rev-vdW-DF2 predicts that TaRh2Zn (space group Fm-3m, #225) has a mean density of states in a window of roughly ±0.2 eV centred on EF of 0.752 states/eV per atom and a ⟨vF⟩ of 2.936 10⁵ m/s.
PBEsol predicts that SrGaAlTe4 (space group P4/nbm, #125) has a Debye temperature from elastic constants of 187.5 K.